First-principles data

## amorphous SiO₂/HfO₂ interface modified by an oxide layer of 75 at.% Y and 25 at.% La on a cation basis
r2SCAN results
remark: a learned potential made the glass
V_th shift: -0.357 V
change in thickness on adding the layer: 2.64 Å
energy relative to the crystalline oxide, normalised per cation: -0.188 eV